DFT results

Q: What does HSE06@PBE give for MgZnSe$_2$ (P6$_3$mc)?
A: The calculated band gap is 2.8 eV.

Task: estimate the r²SCAN result for Ga$_8$P$_3$As$_5$ (P2) (-2.25% uniaxial strain along [100]).
Answer: calculated smallest direct gap 1.382 eV

Task: estimate the PBE result for HoCr$_6$Al$_6$ (Immm).
Answer: formation energy -0.1 eV per atom

Q: What does HSE06 give for Ba$_2$ZrTiO$_6$ (P4/mmm) (+1.2% biaxial strain in the (001) plane)?
A: The calculated smallest direct gap is 3.822 eV.

Q: What does LDA give for defect chalcopyrite HgIn$_2$Se$_4$ (remark: doubtful: it includes the strain energy of another functional's geometry)?
A: The formation energy is -0.4 eV per atom.

Task: estimate the rev-vdW-DF2 result for Bi4Se3Te3 (P2/m).
Answer: volume 33 Å³ per atom

Task: estimate the PBE result for W$_2$MoCrN$_4$ (P3m1) (-1% biaxial strain in the (10-10) plane) (remark: doubtful).
Answer: density of states within about 0.2 eV of the Fermi level 0.467 states/eV per atom, energy relative to the unstrained cell 4.871 meV/atom and mean in-plane stress, positive in tension -7.747 GPa

Q: What does r²SCAN give for BaAlSi (P$\bar{6}$m2) (-0.5% biaxial strain in the (0001) plane)?
A: The volume is 28 Å³ per atom.